DFT results

We ran HSE on rhombohedral MgCa<sub>2</sub>N<sub>6</sub>C<sub>6</sub>O<sub>6</sub> (R-3, #148) and found that its calculated energy gap is 5.78 eV.